Relaxed structures from a DFT study of these cases:
- HfCl4 adsorbed on a full inhibitor layer of aniline (bound by aniline → C6H6N* + ½ H2; 2.7 per nm²) on bare W(110)
- the reaction [C6H6N]* + HfCl4 → Cl* + [C6H6N]HfCl3* at a full inhibitor layer of aniline (bound by aniline → C6H6N* + ½ H2; 2.7 per nm²) on bare W(110)
- the reaction HfCl4 → HfCl3* + Cl* at a full inhibitor layer of aniline (bound by aniline → C6H6N* + ½ H2; 2.7 per nm²) on bare W(110)
- HfCl4 adsorbed on a full inhibitor layer of aniline (bound by aniline → C6H6N* + ½ H2; 2.7 per nm²), less one molecule per cell, on bare W(110)
- the reaction [C6H5N]H* + HfCl4 → [C6H5N]HfCl3* + HCl at a full inhibitor layer of aniline (bound by aniline → C6H6N* + ½ H2; 2.7 per nm²), less one molecule per cell, on bare W(110)

They can include metastable forms and reference structures, such as a clean host or a free molecule. Learned potentials proposed many of the starting structures, and made any amorphous part.

A slab (C18Cl4H18HfN3W84), relaxed in r2SCAN+rVV10 with the first 42 atoms held:
128
Lattice="12.9382 0 0 -5.9863 11.47 0 0 0 27.5" pbc="T T F"
W 3.862 0.273 6
W 11.586 0.819 6
W 6.373 1.365 6
W 1.159 1.912 6
W 8.883 2.458 6
W 3.669 3.004 6
W -1.545 3.55 6
W 6.179 4.096 6
W 0.965 4.643 6
W 8.69 5.189 6
W 3.476 5.735 6
W -1.738 6.281 6
W 5.986 6.827 6
W 0.772 7.374 6
W 8.497 7.92 6
W 3.283 8.466 6
W -1.931 9.012 6
W 5.793 9.558 6
W 0.579 10.104 6
W -4.635 10.651 6
W 3.09 11.197 6
W 0 0 8.235
W 7.724 0.546 8.235
W 2.51 1.092 8.235
W 10.235 1.639 8.235
W 5.021 2.185 8.235
W -0.193 2.731 8.235
W 7.531 3.277 8.235
W 2.317 3.823 8.235
W 10.042 4.37 8.235
W 4.828 4.916 8.235
W -0.386 5.462 8.235
W 7.338 6.008 8.235
W 2.124 6.554 8.235
W -3.09 7.101 8.235
W 4.635 7.647 8.235
W -0.579 8.193 8.235
W 7.145 8.739 8.235
W 1.931 9.285 8.235
W -3.283 9.832 8.235
W 4.441 10.378 8.235
W -0.772 10.924 8.235
W 0.758 7.395 10.447
W 3.287 8.45 10.443
W 0.588 10.104 10.438
W 3.113 11.176 10.419
W 3.864 0.26 10.462
W 11.591 0.85 10.459
W 6.346 1.362 10.464
W 1.161 1.906 10.482
W 8.896 2.463 10.486
W 3.637 2.996 10.476
W -1.54 3.569 10.464
W 6.203 4.073 10.451
W 0.964 4.648 10.482
W 8.688 5.184 10.465
W 3.465 5.755 10.476
W -1.752 6.292 10.482
W 6.002 6.831 10.476
W 8.493 7.921 10.499
W -1.921 9.023 10.482
W 5.797 9.545 10.5
W -4.624 10.644 10.503
W 7.857 0.536 12.563
W 4.883 4.85 12.623
W 7.305 5.998 12.637
W 2.094 6.575 12.648
W -0.612 8.243 12.635
W 4.39 10.411 12.557
W 12.808 0.04 12.661
W 2.571 1.081 12.744
W 10.245 1.744 12.687
W 5.022 2.138 12.664
W -0.135 2.796 12.698
W 7.487 3.252 12.717
W 2.348 3.854 12.687
W 9.978 4.378 12.675
W -0.38 5.505 12.664
W -3.063 7.141 12.66
W 4.641 7.627 12.73
W 1.927 9.231 12.665
W -3.338 9.833 12.7
W -0.683 10.922 12.722
W 7.117 8.778 12.819
N 6.327 2.12 14.346
N 2.734 5.45 14.282
C 6.681 0.727 14.536
C 4.084 5.874 14.537
C 8.102 0.457 14.72
C -4.635 9.903 14.733
C 2.512 10.515 14.668
C -3.557 10.953 14.677
C 0.74 1.317 14.776
C 5.029 4.799 14.786
C 6.44 5.161 14.805
C 1.556 9.448 14.847
C 0.129 9.799 14.774
C 6.938 10.43 14.79
C 12.656 0.348 14.892
C 2.141 0.928 14.87
N 0.361 2.663 14.887
Cl 9.714 5.624 14.902
C 6.824 6.537 14.873
C 4.39 7.24 14.885
C 5.791 7.565 14.887
C -0.313 11.187 14.857
H 3.536 10.317 15.017
Hf -1.502 3.684 15.055
H 6.082 2.603 15.211
H 7.147 4.453 15.231
H 2.3 5.084 15.16
Cl -0.155 5.756 15.207
H -0.545 9.058 15.213
H -2.674 10.63 15.215
H 11.691 0.667 15.266
H 8.705 1.165 15.281
H 6.158 9.856 15.251
H 1.14 3.187 15.379
H 4.639 3.965 15.363
H 7.722 6.77 15.423
H 3.681 7.842 15.438
H -4.411 9.09 15.422
H 4.848 0.005 15.497
H 6.041 8.394 15.523
H 1.822 8.589 15.452
H 2.731 1.499 15.585
Cl 10.277 2.51 16.762
Cl 2.449 3.762 16.786

A slab (C18Cl3H17HfN3W84), relaxed in r2SCAN+rVV10 with the first 42 atoms held:
126
Lattice="12.9382 0 0 -5.9863 11.47 0 0 0 27.5" pbc="T T F"
W 3.862 0.273 6
W 11.586 0.819 6
W 6.373 1.365 6
W 1.159 1.912 6
W 8.883 2.458 6
W 3.669 3.004 6
W -1.545 3.55 6
W 6.179 4.096 6
W 0.965 4.643 6
W 8.69 5.189 6
W 3.476 5.735 6
W -1.738 6.281 6
W 5.986 6.827 6
W 0.772 7.374 6
W 8.497 7.92 6
W 3.283 8.466 6
W -1.931 9.012 6
W 5.793 9.558 6
W 0.579 10.104 6
W -4.635 10.651 6
W 3.09 11.197 6
W 0 0 8.235
W 7.724 0.546 8.235
W 2.51 1.092 8.235
W 10.235 1.639 8.235
W 5.021 2.185 8.235
W -0.193 2.731 8.235
W 7.531 3.277 8.235
W 2.317 3.823 8.235
W 10.042 4.37 8.235
W 4.828 4.916 8.235
W -0.386 5.462 8.235
W 7.338 6.008 8.235
W 2.124 6.554 8.235
W -3.09 7.101 8.235
W 4.635 7.647 8.235
W -0.579 8.193 8.235
W 7.145 8.739 8.235
W 1.931 9.285 8.235
W -3.283 9.832 8.235
W 4.441 10.378 8.235
W -0.772 10.924 8.235
W -1.559 3.562 10.447
W 0.763 7.405 10.433
W 3.288 8.442 10.449
W 0.589 10.104 10.436
W 3.117 11.169 10.421
W 3.867 0.261 10.459
W 11.587 0.837 10.455
W 6.349 1.364 10.465
W 1.163 1.921 10.493
W 8.895 2.467 10.484
W 3.638 3.004 10.493
W 6.204 4.074 10.461
W 0.971 4.647 10.486
W 8.692 5.18 10.476
W 3.456 5.739 10.501
W -1.763 6.303 10.455
W 6 6.822 10.476
W 8.49 7.925 10.502
W -1.922 9.029 10.474
W 5.799 9.54 10.504
W -4.628 10.647 10.498
W -0.389 5.524 12.542
W 7.855 0.535 12.557
W 10.245 1.721 12.64
W 4.852 4.841 12.627
W -3.046 7.14 12.649
W -0.586 8.22 12.643
W 4.401 10.397 12.567
W 12.834 0.058 12.667
W 2.607 1.071 12.716
W 5.035 2.139 12.659
W -0.192 2.781 12.652
W 7.507 3.273 12.728
W 10.002 4.359 12.698
W 7.325 5.995 12.654
W 2.068 6.542 12.702
W 4.641 7.614 12.737
W 1.936 9.225 12.672
W -3.328 9.822 12.702
W -0.673 10.916 12.716
W 7.121 8.775 12.788
W 2.239 3.867 12.897
N 6.343 2.117 14.353
N 2.697 5.531 14.44
C 6.716 0.727 14.539
N 0.76 2.868 14.577
C 4.079 5.922 14.592
C 2.561 10.528 14.645
C 8.139 0.469 14.719
C 0.968 1.472 14.674
C 0.19 9.783 14.747
C -3.495 10.964 14.681
C 2.319 0.96 14.845
C 5.008 4.827 14.801
C 6.436 5.142 14.8
C 5.898 7.574 14.815
C 1.62 9.449 14.845
C -4.653 10.016 14.761
C -0.274 11.171 14.841
C -0.133 0.583 14.909
Cl -2.894 5.685 14.911
C 6.892 6.497 14.863
C 4.47 7.294 14.885
C 6.974 10.648 14.896
H 3.594 10.341 14.977
H 11.868 1 15.245
H 6.121 2.598 15.225
Hf -0.735 4.17 15.177
H 7.115 4.406 15.226
H -0.475 9.029 15.182
H -2.625 10.579 15.199
H 8.753 1.183 15.263
H 4.636 3.967 15.349
H 2.15 5.557 15.303
H 7.799 6.686 15.423
H 6.191 8.452 15.37
H -4.474 9.166 15.417
H 6.162 10.105 15.355
H 2.957 1.496 15.542
H 3.813 7.938 15.457
H 1.891 8.601 15.463
H -1.085 11.435 15.512
Cl 10.828 2.823 16.596
Cl 0.328 5.692 16.677
